First-principles data

## LaNiCuGa [R3m], (11-20) surface, 4.2 Å film
PET-OMat-S (machine-learned potential) results
γ_surf: 1.1 J/m²